Calculations on an O atom (of a hydroxyl; neighbours Ga at 2.00 Å (which has 5 O), In at 2.22 Å (6 O), In at 2.32 Å (5 O); H at 0.991 Å; 0.99 Å from the defect) at interstitial H (charge +1; as a hydroxyl; nearest metals Ga at 2.5 Å, Ga at 2.6 Å, In at 2.8 Å, Ga at 2.8 Å and In at 2.9 Å) in In-Ga-O in the amorphous phase (In:Ga at. ratio 1:5) (broadening width 1 eV, energies corrected to reproduce the experimental peak in ZnO) with r2SCAN with a full core hole (remark: not checked against measurements; a learned potential made the glass) yield an absolute height of the 1st of 3 peaks in the oxygen K-edge absorption spectrum of 0.82 Mb, a X-ray absorption cross-section σ at the 2nd of 3 O K-edge peaks of 1.18 Mb and an absolute height of the 3rd of 3 oxygen K-edge absorption peaks of 1.35 Mb.

With r2SCAN on HSE06 geometries, we obtain for a pair made of a substitutional Mg impurity at the Hf site and a substitutional W impurity at the Hf site in monoclinic HfO₂ (P2₁/c, no. 14) (charge -1, spin 1/2, about C1 symmetry, nucleus: O with 1 W at 1.86 Å, 1 Hf at 2.09 Å and 1 Mg at 2.30 Å, 1.86 Å from the atom with the most spin) (remark: in a test radical the isotropic part was over 25% off the all-electron value) a Fermi contact hyperfine coupling a_iso of ¹⁷O of -1.22 MHz and a ¹⁷O dipolar hyperfine coupling T (A∥ = a_iso + 2T) of -5.66 MHz.

Calculations on the gas-phase dissociation Co(C2Me2)(CO)2(NO) → Co(C2Me2)(CO)2 + NO (C2Me2: 2-butyne) with r2SCAN-D4//ωB97X-D3(BJ) (remark: not checked against measurements) yield a dissociation energy at 0 K of 1.69 eV.

With HISS + one-dimensional multiphonon theory with HSE06 coupling, we obtain for Be on Ga's site next to a vacancy of Ga in wurtzite GaN (P63mc) (net spin 1 μB at charge +1 and 0 μB at charge 0, in a metastable form at charge 0) (remark: the same atoms are lower as another defect; from an extrapolated curve; such values missed their lab check badly, and real capture can be far faster) a direct NMP hole capture cross section, 300 K, charge state 0 of 1.1e-20 cm².